CaF2 in Fm-3m, interstitial Ni by HSE06 -> d<sub>NN</sub>(Ni–F) at q = +3 2.05 Å, d<sub>NN</sub>(Ni–F) at q = +2 2.06 Å, d<sub>NN</sub>(Ni–F) at q = +1 2.12 Å, d<sub>NN</sub>(Ni–F) at q = 0 1.80 Å, d<sub>NN</sub>(Ni–Ca) at q = -2 2.32 Å
CHCHC(a) → CHC(a) + CH(a) on the molybdenum (321) surface by r²SCAN+rVV10//rev-vdW-DF2 (remark: the same calculation in rev-vdW-DF2 missed its lab check) -> E<sub>TS</sub> − E<sub>IS</sub>, with the adsorbed reactant as initial state 0.95 eV
amorphous InGaZnO<sub>4</sub> cooled from the melt at 270 K/ps, Ga atom (bonded to 4 O; 3.15 Å from the defect) at interstitial H (charge -1; as H on metal; nearest metals Zn at 1.6 Å, Zn at 2.0 Å, In at 2.7 Å, Ga at 2.8 Å and Zn at 3.1 Å) by LAK on r²SCAN geometries (remark: such values missed their lab check; a learned potential made the glass; usually not the lowest form at this charge; includes a lasting rearrangement of the glass) -> C_Q(⁷¹Ga) -20.4 MHz
hydroxylated monoclinic HfO<sub>2</sub>(-111) surface (2.3 terminal OH/nm², 2.3 bridging OH/nm²), C atom (in C6H15HfN2; bonded to 3 H and C; C-C 1.53 Å) of the adsorbed product of the step O-Hf(NEtMe)3* → O-Hf(NEtMe)(NMeCHMe)* + HNEtMe (earlier: Hf(NEtMe)4 binds at O-H and loses NEtMe as HNEtMe), coverage = 0.76/nm2 by HSE06 ΔSCF on r²SCAN+rVV10 geometries (remark: its lab check passed, but had no case like this; the product may have lower forms) -> C 1s core-level binding energy (CLBE, from the surface's pre-adsorption vacuum level, aligned to one measured peak) 290.48 eV
cyclo[C(CH<sub>2</sub>CH<sub>3</sub>)(SiH)CHCHCHCH]* dissociation to (EtCp)* and SiH* over Ru/Si-terminated RuSi(110) in the CsCl structure by harmonic transition-state theory on rev-vdW-DF2 (remark: this method missed its lab check on barriers) -> log10 of the forward rate coefficient in s⁻¹ at 200 °C 6.5, log10 of the forward rate coefficient in s⁻¹ at 300 °C 7.8, log10 of the forward rate coefficient in s⁻¹ at 400 °C 8.7, log10 of the reverse rate constant in s⁻¹ at 300 °C, per site at unit coverages 9.2
Si dangling bond (backed by two O and one Ge) with added OH near the interface of SiO2 on Ge(001), 1.1 Å into the a-SiO<sub>2</sub> from interface 2 by HSE06 (remark: one site in one model; the site was built around H, so may be tight; a lower structure may be missing; not checked against measurements) -> passivation reaction energy (negative if exothermic) exchanging atoms with O2 molecules and H2 molecules (Fermi level at mid-gap of Ge) -4.22 eV, reaction energy for passivation by H<sub>2</sub>O with release of 1/2 H<sub>2</sub> (E<sub>F</sub> at Ge mid-gap, negative = exothermic) -1.61 eV
dissociative electron attachment to gas-phase ScCl<sub>3</sub>(AsH<sub>3</sub>) producing ScCl<sub>3</sub>⁻ and AsH<sub>3</sub> by B2GP-PLYP-D3(BJ)//ωB97X-D3(BJ) (remark: not checked against measurements) -> minimum energy thermochemically required for the reaction at 0 K -0.85 eV
amorphous In-Ga oxide (In:Ga = 3:1), O atom (neighbours In at 1.99 Å (which has 5 O), In at 2.06 Å (5 O), In at 2.17 Å (6 O)), defect-free, quenched sample 4, 1 eV broadening, energy scale calibrated to ZnO's measured peak by LAK with a full core hole on r²SCAN geometries (remark: not checked against measurements; a learned potential made the glass) -> σ<sub>peak</sub> (O K-edge absorption, 1st of 2 peaks) 0.85 Mb, absolute height of the 2nd of 2 peaks in the oxygen K-edge absorption spectrum 0.84 Mb
amorphous Si<sub>3</sub>N<sub>4</sub> film surface with NH<sub>2</sub> and NH site densities of 4.3 and 4.3 nm⁻², respectively, MoO2Br2 adsorbed on a full inhibitor layer of acetylacetone (enol) (bound by Hacac + NH2* → C5H7O2* + NH3; 3.4 per nm²), 1.16 nm² surface unit cell, gas-phase pressure of 10 Pa by transition-state theory on r²SCAN+rVV10 (remark: not checked against measurements; one patch of a glass that a learned potential made; the slab has a lower form; with estimated vibrations) -> log10(equilibrium coverage) of the molecularly adsorbed species at 400 °C, as a fraction of sites and with reactions neglected -5.9
free-standing ZrO<sub>2</sub> slab (parent phase: polar orthorhombic Pca21, orientation: (001), cation layers: 8), polar along c, unpassivated, lateral cell optimized, areas and face polarities as cut by r²SCAN+rVV10 (remark: this method missed its lab check; the film left that phase as it relaxed, and what it became depends on the search) -> (d_7,8 − d<sub>bulk</sub>)/d<sub>bulk</sub> for cation planes numbered from the +P face 3.4 %
hydroxylated bixbyite Y2O3(111), with 3.1 bridging OH per nm², after adsorbing 0.5 HF per nm², 1.94 nm² cell by r²SCAN+rVV10 -> mean net atomic charge (Bader) of added F with 3 Y neighbors -0.86 e, average F-Y distance for added F with 3 bonded Y neighbors 2.480 Å
GeF<sub>3</sub>-H + HO<sub>2</sub>⁻ reaction (Ge–H oxidation in water), 3 additional explicit water molecules, 1 M etchant, stepwise oxidation by ωB97M-V/C-PCM//B3LYP-D4 (remark: this method missed its lab check) -> ΔG(TS4) vs. separated reactants (2 H transfers, 25 °C) -23.4 kJ/mol, G<sub>rel</sub> of the 4th intermediate (adduct, 25 °C, separated reactants as reference) -24.7 kJ/mol, product-complex free energy at 25 °C, referenced to the free reactants -477.4 kJ/mol